Calculated properties

| Crystal | Space group | System | Method | Remark | log₁₀ D (D in m²/s) at 100 °C | log₁₀ D (D in m²/s) at 400 °C | log₁₀ D (D in m²/s) at 800 °C | Diffusion activation energy Q (from the slope of the Arrhenius plot at 400 °C) [eV] | Base-10 logarithm of the Arrhenius prefactor for diffusion in m²/s at 400 °C |
|---|---|---|---|---|---|---|---|---|---|
| RuO2 | P42/mnm, no. 136 | interstitial helium diffusion, along the slowest direction, in the (001) plane | r2SCAN + harmonic transition-state theory | not checked against measurements; run without spin, though r2SCAN would give the crystal moments; rough, as the barrier is comparable to kT | -27.7 | -18.3 | -14.0 | 1.55 | -6.7 |
| Ta4N5 | I4/m, no. 87 | interstitial carbon diffusion, carbon substitutes for and ejects a lattice nitrogen atom during migration, within the (001) plane, where diffusion is slowest | RPBE + harmonic transition-state theory on rescaled r2SCAN geometries and vibrations | not checked against measurements; most of the impurity would be trapped at vacancies, so a measured diffusivity would be lower | -53.8 | -32.2 | -22.1 | 3.59 | -5.3 |